rev-vdW-DF2 run on single Sn atom on freestanding 1H-phase TaS₂ monolayer with two S vacancies on opposite faces at nearest sites, adsorbed state, relaxed finished: shortest Sn-S distance = 2.79 Å